Calculated properties

r²SCAN+U predicts that F<sub>6</sub>Na<sub>2</sub>U (P-3, No. 147) (remark: the magnetic order is undecided) has a lead of parallel spins over the best other order of -0.4 meV per magnetic atom.
r²SCAN+U+rVV10 gives BaCrCsF<sub>5</sub> (I4/mmm, No. 139) a lead of parallel spins over the best other order of -85 meV per magnetic atom.
r²SCAN gives 6H-SrIrO3 (C2/c) a lead of parallel spins over the best other order of 5 meV per magnetic atom.
r²SCAN+U gives As<sub>2</sub>CrO<sub>7</sub> (P1, No. 1) (remark: the magnetic order is undecided) a lead of parallel spins over the best other order of 0.5 meV per magnetic atom.
r²SCAN+U gives CoCuF<sub>6</sub> (C2/m, No. 12) a lead of parallel spins over the best other order of -195 meV per magnetic atom.
r²SCAN+U gives O<sub>4</sub>SiVZn (Cmcm, No. 63) a lead of parallel spins over the best other order of -97 meV per magnetic atom.
r²SCAN+U gives Mg3Ni4O8 (R-3m) a lead of parallel spins over the best other order of -2 meV per magnetic atom.
r²SCAN gives Ba<sub>3</sub>O<sub>12</sub>Re<sub>2</sub>SrTi<sub>2</sub> (I-42d, No. 122) a lead of parallel spins over the best other order of -208 meV per magnetic atom.
r²SCAN+rVV10 gives CuLiO<sub>2</sub> (R-3m, No. 166) a lead of parallel spins over the best other order of -13 meV per magnetic atom.
r²SCAN+rVV10 predicts that K<sub>4</sub>Mn<sub>2</sub>Sb<sub>4</sub>Ti (I-42m, No. 121) has a lead of parallel spins over the best other order of -21 meV per magnetic atom.
r²SCAN gives ThMnCuGe2 (P42/mmc) a lead of parallel spins over the best other order of 101 meV per magnetic atom.
r²SCAN+rVV10 gives FeOCl·H<sub>2</sub>O (P2<sub>1</sub>, No. 4) a lead of parallel spins over the best other order of -301 meV per magnetic atom.